Simulation summary

Formula	Space group	Case	Functional	Remark	Result	measured
Ga2Al3PAs4	Imm2, no. 44	-	DFT (PBEsol)	-	CBM effective mass 0.13 m₀	-
Ti2Ni2GeSi	R3m, no. 160	gold substituting for nickel (next to 1 Ge, 3 Si and 4 Ti), 1/8 substitution	mTASK	-	calculated largest energy gap near the Fermi level 0.638 eV; calculated HOMO-LUMO gap 0.000 eV	-
(010)-oriented Hf2RuSi2 surface	C2/m, no. 12	6.0 Å thick	PET-OMAD-S (machine-learned potential)	-	E_surf 2.45 J/m2	-
Sn2S3	-	antimony substituting for sulfur (2-fold site) in a sheet, 1/18 substitution	DFT (PBEsol)	doubtful	electron work function 4.77 eV	-
Cs2SrSn2S4	C2/m	Al substituting for Sn, 1 in 6	DFT (r2SCAN)	-	length of lattice vector a 17.72 Å; unit-cell parameter b 4.089 Å; unit cell dimension c 8.837 Å; average of the 3 shortest interatomic distances from the doping site 2.293 Å; lattice volume change on a per-atom basis -2.778 %	-
Sc2Zn2Sn	P4/mbm, no. 127	-	DFT (r2SCAN)	-	formation energy per atom -0.51 eV atom⁻¹	-
(11-20)-oriented KPtF6 surface	R-3m, no. 166	7.6 Å thick	hybrid DFT (HSE06)	-	electron work function 9.37 eV	-
MnWN2	P63/mmc	neutral N vacancy, 32-atom cell, from the pure elements	MACE-MPA-0 (machine-learned potential)	-	formation energy 1.33 eV	-
Zr4Mn	I4/m, no. 87	-	DFT (PBEsol)	-	C33 207.6 GPa; C44 19.53 GPa; Hill-averaged Poisson ratio 0.364; longitudinal acoustic velocity (polycrystalline average) 4.593 km/s; aggregate shear-wave velocity VS 2.122 km/s; elastic Debye temperature θD 264.2 K	-
Co2PtNi3Al6	-	(100) thin film, ~12 Å thick ({102} of the parent tetragonal lattice), outermost Co replaced by Ru	hybrid DFT (HSE06)	doubtful	electron work function 4.81 eV	-
(100)-oriented Hf4RuRh3 surface	I4/mmm, no. 139	6.8 Å thick	PET-MAD-S 1.6 (machine-learned potential)	-	E_surf 1.91 J/m2	-
Co4Pd	R-3m, no. 166	-	hybrid DFT (HSE06)	doubtful: the cells may be in different spin or electronic states, so their differences needn't come from the stated change	N(E) within ~0.2 eV of EF 0.557 states/eV per atom; near-EF spin polarization -61.59 %; maximum local spin moment 2.132 μB	-
post-perovskite NaCoF3	-	oxygen substituting for fluorine (site 1 of 2), 1/18 substitution	r²SCAN+rVV10	-	calculated largest energy gap near the Fermi level 0.623 eV; calculated HOMO-LUMO gap 0.623 eV	-
CoNi3Cu4	Cmm2, no. 35	neutral missing copper atom (site 3 of 3), cell size N_atoms = 32	DFT (PBEsol)	-	N(E) within ~0.4 eV of EF 1.111 states/eV per atom; near-EF spin polarization -52.45 %; net spin magnetization integrated over the cell 11.16 μB; maximum local spin moment 1.688 μB	-
(110)-oriented BSi2P surface	I-42d, no. 122	8.8 Å thick	hybrid DFT (HSE06)	doubtful: the run may have ended in a false, metastable or unconverged electronic or spin state	electron work function 4.79 eV	-
orthorhombic Sb2S3	-	sodium substituting for antimony (3-fold site), 1/16 substitution	HISS	-	calculated largest energy gap near the Fermi level 1.669 eV; calculated HOMO-LUMO gap 0.019 eV	undoped Sb2S3 (Pnma): band gap = 1.7 eV (0 K)
TaIrZn2	I-4m2	neutral Zn vacancy (site 2 of 2), 32-atom cell	DFT (r2SCAN)	-	mean outward relaxation of the nearest neighbours around the defect -0.051 Å; maximum host-atom displacement 0.166 Å	-
ZrCu9Zn2	C2/m, no. 12	neutral antisite zinc on the copper sublattice (site 3 of 3), cell size N_atoms = 36	HISS	-	N(E) within ~0.4 eV of EF 0.356 states/eV per atom	-
(110)-oriented Ge5Te6 surface	C2/m, no. 12	5.8 Å thick	DFT (r2SCAN)	doubtful: the cells may differ in a second way, such as a distortion that only some of them made, so their differences needn't come from the stated change	electron work function 4.84 eV	-
Ba2MgBiO6	Fm-3m, no. 225	-	optB88-vdW	-	N(E) within ~0.4 eV of EF 0.745 states/eV per atom	-
SnTiNb2S8	C2, no. 5	freestanding sheet, 2 layers thick	DFT (LDA)	-	N(E) within ~0.2 eV of EF 0.415 states/eV per atom	-
(11-20)-oriented Ge4S2SeTe surface	R3m, no. 160	9.8 Å thick	hybrid DFT (HSE06)	-	⟨dNN⟩ 2.441 Å; slab thickness between the outermost nuclei 8.323 Å; closest atom–atom distance 2.231 Å	-
Ta5Mo4Ni	P4/mmm	-	BEEF-vdW	doubtful: it includes the strain energy of another functional's geometry	formation energy per atom -0.16 eV atom⁻¹	-
Fe2Ge	I4/mmm, no. 139	-	DFT (PBEsol)	-	C12 124.2 GPa; C13 141.5 GPa; C33 284.1 GPa; C44 68.89 GPa; maximum local spin moment 2.245 μB; Hill-averaged Poisson ratio 0.354	-
(010)-oriented Sr2LuBiO6 surface	P21/c, no. 14	5.9 Å thick	hybrid DFT (HSE06)	-	calculated minimum direct band gap 2.697 eV	-
Ca2Ir4ZnGa3	P-4m2, no. 115	neutral missing iridium atom (site 2 of 3), pure-element reservoirs, 40-atom supercell	DFT (PBEsol)	-	formation energy 1.23 eV	-
TiMoSi4	C2/m	-	PET-OMAD-S (machine-learned potential)	-	mean atomic volume 13.8 Å^3/atom	-
FeCoB2	Amm2, no. 38	-	PBEsol+DMFT	-	calculated VBM–CBM gap 0.00 eV	-
B3P2Sb	P3m1, no. 156	tellurium substituting for phosphorus (site 4 of 4), 1/16 substitution	r²SCAN+rVV10	-	energy of substitution 2.93 eV	-
BaMoO4	P21/m	(001) surface, 14.9 Å film	DFT (PBEsol)	-	E_vac − E_CBM 1.70 eV	-
Ag3Cu2Al5	Cm, no. 8	silicon substituting for aluminum (next to 1 Ag, 6 Al and 5 Cu), 1/15 substitution	DFT (r2SCAN)	-	N(E) within ~0.4 eV of EF 0.248 states/eV per atom	-
Ra2ZrO4	I4/mmm, no. 139	neutral missing radium atom, cell size N_atoms = 35	r²SCAN+D3(BJ)	-	calculated largest energy gap near the Fermi level 3.634 eV; calculated HOMO-LUMO gap 0.000 eV	-